First-principles data

formula & space group & functional & E_form [eV per atom] & experimental value \\
\hline
LuIn3 & Pm-3m & r²SCAN & -0.42 & - \\
Ba2MgPdH6 & Fm-3m & HSE & -0.47 & - \\
K5Sb2Br & I4/mcm & r²SCAN+rVV10 & -0.86 & - \\
SrPtN & P4/mmm & rev-vdW-DF2 & -0.78 & - \\
Na3Al2O4F & R-3m & r²SCAN & -2.79 & - \\
Ga2Se3 & R-3m & r²SCAN+rVV10 & -0.53 & Ga2Se3 (phase not stated): formation enthalpy = -406 kJ/mol \\
CsBiF4 & Pnma & rev-vdW-DF2 & -2.67 & - \\
KAuZn3 & I4mm & r²SCAN & -0.11 & - \\
RbTaOCl4 & P4 & r²SCAN+rVV10 & -2.17 & - \\
NaW2O6 & I4/mmm & r²SCAN & -2.34 & - \\
LaBeN2 & C2/m & r²SCAN & -1.12 & - \\
ZnCN2 & R3m & r²SCAN & -0.09 & - \\